amorphous InGaZnO4 of low density (5.53 g/cm³), O atom (bonded to 2 In and 1 Ga; 3.28 Å from the defect) at interstitial H (charge -1; as a hydroxyl; nearest metals In at 2.5 Å, Ga at 2.6 Å, In at 2.8 Å, In at 2.8 Å and Zn at 2.9 Å); LAK on r2SCAN geometries (remark: such values missed their lab check; a learned potential made the glass; it may ionize in a larger cell; metals trap two of the electrons, and in HSE06 such forms are almost never as stable as charge +1); oxygen-17 quadrupolar coupling C_Q 5.25 MHz